amorphous Al2O3 with a surface OH density of 7.2 nm⁻², surface O atom (bonded to H and 2 Al, and to In of the adsorbate; donating an H bond to O; 1.3 Å below the adsorbate-free surface's top heavy atom) beside intact adsorbed InCl3, coverage 0.90 × 10¹⁴ cm⁻² by HSE06 ΔSCF on r2SCAN+rVV10 geometries (remark: its lab check passed, but had no case like this; one small patch, and a learned potential made the glass; the surface is metastable, as it has a lower form; a bond of the surface opens) -> O 1s XPS binding energy referred to the vacuum level of the surface before adsorption and calibrated to a single measured peak 537.34 eV, O 1s BE shift from the substrate signal 1.35 eV